Computed values

Within DFT (LDA), rutile TiO2 (P42/mnm) (-1.5% biaxial strain in the (100) plane) is found to have a calculated lowest direct bandgap of 1.903 eV. As measured, unstrained TiO2 (rutile, P42/mnm) has a smallest direct gap of 3.2 eV. Be3CdS2Te2 (Cmm2) was studied in DFT-PBE, where its calculated lowest direct bandgap equals 1.283 eV. Within TPSS, zinc-blende CdS (-1.5% (111) biaxial strain) is found to have a calculated lowest direct bandgap of 1.218 eV. Experiment gives unstrained CdS (sphalerite, F-43m) a band gap of 2.4 eV. Ti3Lu4O12 (R-3) (under an applied pressure of 8 GPa) was studied in HSEsol, where its calculated lowest direct bandgap equals 4.196 eV. A freestanding sheet of NbSeSBr2 was studied in PBE0@PBE, where its calculated lowest direct bandgap equals 3.075 eV. Within PBE0@PBE, Sn2CaBaO6 (P4/mmm) is found to have a calculated lowest direct bandgap of 4.871 eV. TlCsCl3 (Fm-3m) was studied in mBJ, where its calculated lowest direct bandgap equals 1.940 eV. Within HSE06@PBE, MoHfO5 (I4mm) (under an applied pressure of 7.5 GPa) is found to have a calculated lowest direct bandgap of 2.859 eV.